Simulation summary

With LDA, we obtain for a Ga-for-Si substitution (Ga_Si) (site 1 of 7) in ordered Ge0.125Si0.875 [#160] (1 out of 28) (remark: doubtful: it includes the strain energy of another functional's geometry) a substitutional energy of 0.5 eV.
With LDA, we obtain for Ni substituting for Pt in L12 PtAu3 [Pm-3m] (1 in 8) (remark: doubtful: it includes the strain energy of another functional's geometry) a substitutional energy of 0.3 eV.
With optB86b-vdW, we obtain for a Sn-for-Bi substitution (Sn_Bi) (site 2 of 3) in a sheet of Bi3SbTe6 (1 out of 6) (remark: doubtful: it includes the strain energy of another functional's geometry) a substitutional energy of 0.3 eV.
Calculations on an Al-for-Ge substitution (Al_Ge) in A15 niobium-germanium (1 out of 8) with r2SCAN yield a substitutional energy of 0.4 eV.
Calculations on an In-for-Zr substitution (In_Zr) (next to 3 S and 3 Se) in ZrSSe [#1] (1 out of 12) with PBE+rVV10L (remark: doubtful: it includes the strain energy of another functional's geometry) yield a substitutional energy of 4.0 eV.
With PET-OMAD-S (machine-learned potential), we obtain for Sb substituting for Si (site 3 of 5) in Si5C2Ge3 [Cm] (1 in 15) a substitutional energy of 1.3 eV.
Calculations on Sc on a lattice site (Sc_Ti) in fcc titanium (1 out of 27) with PBEsol (remark: doubtful: it includes the strain energy of another functional's geometry) yield a substitutional energy of 0.4 eV.
With PBE, we obtain for Nb substituting for Ti in TiSi [Cmmm] (1 in 16) a substitutional energy of 0.4 eV.
With PET-OMat-S (machine-learned potential), we obtain for Cd substituting for In in InBi [F-43m] (1 in 16) a substitutional energy of 0.3 eV.
Calculations on a Cu-for-Au substitution (Cu_Au) in AuGaAl [#166] (1 out of 8) with PBEsol (remark: doubtful) yield a substitutional energy of 0.7 eV.
Calculations on an I-for-Se substitution (I_Se) in ordered PdTeSe0.5S0.5 [#6] (1 out of 4) with rev-vdW-DF2 (remark: doubtful: it includes the strain energy of another functional's geometry) yield a substitutional energy of 0.2 eV.
Calculations on La substituting for Ca in CaCH2O3Cl [C2/m] (1 in 4) with SCAN (remark: doubtful: it includes the strain energy of another functional's geometry) yield a substitutional energy of -0.2 eV.
With MACE-MPA-0+D3(BJ) (machine-learned potential), we obtain for a Sb-for-Zr substitution (Sb_Zr) in ordered Ba0.5Sr0.5Hf0.5Zr0.5O3 [#123] (1 out of 4) a substitutional energy of 5.6 eV.
With PET-OMat-S (machine-learned potential), we obtain for a Cr-for-W substitution (Cr_W) in ordered W0.5Mo0.5SeTe [#156] (1 out of 4) (remark: doubtful: it includes the strain energy of another functional's geometry) a substitutional energy of 0.1 eV.
Calculations on Zn substituting for Ga (site 1 of 2) in InGa2Al3As6 [Pm] (1 in 4) with PET-OMat-S (machine-learned potential) yield a substitutional energy of 0.5 eV.
With PBE, we obtain for a Si-for-P substitution (Si_P) in lithium orthothiophosphate [#42] ((110) biaxial strain ε∥ = -0.75% (ordered-cell indexing), 1 of 4 sublattice sites) a substitutional energy of 0.1 eV.
Calculations on a Ga-for-Al substitution (Ga_Al) in α-aluminum trifluoride [#167] (1 out of 8) with PBEsol yield a substitutional energy of 3.9 eV.
Calculations on a Sb-for-Cd substitution (Sb_Cd) in ordered Mg0.5Cd0.5Cl2 [#12] (1 out of 6) with MACE-MPA-0+D3(BJ) (machine-learned potential) yield a substitutional energy of 1.9 eV.
Calculations on a Ge-for-P substitution (Ge_P) in antimony(III) phosphate [#11] (1 out of 4) with vdW-DF2 (remark: doubtful: it includes the strain energy of another functional's geometry) yield a substitutional energy of 3.9 eV.
Calculations on a Zn-for-In substitution (Zn_In) in indium(I) bromide [#63] (1 out of 12) with PBE (remark: doubtful) yield a substitutional energy of 1.3 eV.
With PBEsol, we obtain for a F-for-O substitution (F_O) (site 3 of 5) in Nb3HfO8 [#71] (1 out of 16) a substitutional energy of 0.4 eV.
With PBE, we obtain for a N-for-O substitution (N_O) (next to 2 P) in cubic zirconium diphosphate [#205] (1 out of 28) a substitutional energy of 4.6 eV.
With MACE-MPA-0 (machine-learned potential), we obtain for Cd substituting for Si in SiAl7 [P4/mmm] (1 in 8) a substitutional energy of 0.2 eV.
Calculations on Se substituting for Te in zinc-blende CdTe [F-43m] (1 in 16) with PBE yield a substitutional energy of -0.3 eV.